Simulation summary

Q: What does r²SCAN give for tetragonal Ba$_{2}$HfZrN$_{4}$ in P4mm, #99?
A: The rms displacement along one axis at 0 K (Ba) is 0.039 Å, the rms displacement along one axis at 0 K (Hf) is 0.028 Å, the rms displacement along one axis at 0 K (Zr) is 0.032 Å and the rms displacement along one axis at 0 K (N) is 0.061 Å.

Q: What does r²SCAN give for orthorhombic BaSrCu$_{2}$O$_{4}$ in Amm2, #38?
A: The rms displacement along one axis at 0 K (Ba) is 0.035 Å, the rms displacement along one axis at 0 K (Sr) is 0.042 Å, the rms displacement along one axis at 0 K (Cu) is 0.041 Å and the rms displacement along one axis at 0 K (O) is 0.062 Å.

Q: What does r²SCAN give for IrSn2 in Fm-3m?
A: The rms displacement along one axis at 0 K (Ir) is 0.032 Å and the rms displacement along one axis at 0 K (Sn) is 0.035 Å.

Q: What does r²SCAN give for NaTm(SO4)2 in P21/m?
A: The rms displacement along one axis at 0 K (Na) is 0.073 Å, the rms displacement along one axis at 0 K (Tm) is 0.033 Å, the rms displacement along one axis at 0 K (S) is 0.042 Å and the rms displacement along one axis at 0 K (O) is 0.062 Å.

Task: estimate the r²SCAN+rVV10 result for C7H3N2NaO6 in P3121.
Answer: rms displacement along one axis at 0 K (Na) 0.066 Å, rms displacement along one axis at 0 K (C) 0.062 Å, rms displacement along one axis at 0 K (O) 0.080 Å, rms displacement along one axis at 0 K (N) 0.065 Å and rms displacement along one axis at 0 K (H) 0.137 Å

Q: What does r²SCAN give for rhombohedral ZnGaAsS in R3m, #160?
A: The rms displacement along one axis at 0 K (Zn) is 0.048 Å, the rms displacement along one axis at 0 K (Ga) is 0.042 Å, the rms displacement along one axis at 0 K (As) is 0.040 Å and the rms displacement along one axis at 0 K (S) is 0.050 Å.

Task: estimate the r²SCAN result for orthorhombic Cu$_{2}$GeS$_{3}$ in Cmc2$_{1}$, #36.
Answer: rms displacement along one axis at 0 K (Cu) 0.052 Å, rms displacement along one axis at 0 K (Ge) 0.041 Å and rms displacement along one axis at 0 K (S) 0.050 Å

Task: estimate the r²SCAN+rVV10 result for YPaS4 in C2/m.
Answer: rms displacement along one axis at 0 K (Y) 0.045 Å, rms displacement along one axis at 0 K (Pa) 0.033 Å and rms displacement along one axis at 0 K (S) 0.053 Å

Q: What does r²SCAN+rVV10 give for hexagonal BaCl$_{2}$?
A: The rms displacement along one axis at 0 K (Ba) is 0.042 Å and the rms displacement along one axis at 0 K (Cl) is 0.062 Å.

Q: What does r²SCAN give for chalcopyrite-type ZnGeP$_{2}$?
A: The rms displacement along one axis at 0 K (Zn) is 0.045 Å, the rms displacement along one axis at 0 K (Ge) is 0.039 Å and the rms displacement along one axis at 0 K (P) is 0.047 Å.

Q: What does r²SCAN give for orthorhombic Mg$_{2}$SnO$_{4}$ in Pbam, #55?
A: The rms displacement along one axis at 0 K (Mg) is 0.051 Å, the rms displacement along one axis at 0 K (Sn) is 0.029 Å and the rms displacement along one axis at 0 K (O) is 0.053 Å.

Q: What does r²SCAN give for rhombohedral Na$_{4}$RuH$_{6}$ in R$\bar{3}$c, #167?
A: The rms displacement along one axis at 0 K (Na) is 0.074 Å, the rms displacement along one axis at 0 K (Ru) is 0.039 Å and the rms displacement along one axis at 0 K (H) is 0.144 Å.

Task: estimate the r²SCAN result for LaAgO2 in P63/mmc.
Answer: rms displacement along one axis at 0 K (Ag) 0.049 Å, rms displacement along one axis at 0 K (La) 0.036 Å and rms displacement along one axis at 0 K (O) 0.059 Å

Task: estimate the r²SCAN result for monoclinic CaLa$_{2}$TiO$_{6}$ in P2$_{1}$/c, #14.
Answer: rms displacement along one axis at 0 K (Ca) 0.043 Å, rms displacement along one axis at 0 K (La) 0.035 Å, rms displacement along one axis at 0 K (Ti) 0.039 Å and rms displacement along one axis at 0 K (O) 0.060 Å

Task: estimate the r²SCAN result for tetragonal TiAu$_{4}$ in I4/m, #87.
Answer: rms displacement along one axis at 0 K (Ti) 0.044 Å and rms displacement along one axis at 0 K (Au) 0.033 Å

Task: estimate the r²SCAN result for tetragonal HoBi$_{2}$O$_{4}$Cl in P4/mmm, #123.
Answer: rms displacement along one axis at 0 K (Ho) 0.031 Å, rms displacement along one axis at 0 K (Bi) 0.030 Å, rms displacement along one axis at 0 K (O) 0.055 Å and rms displacement along one axis at 0 K (Cl) 0.065 Å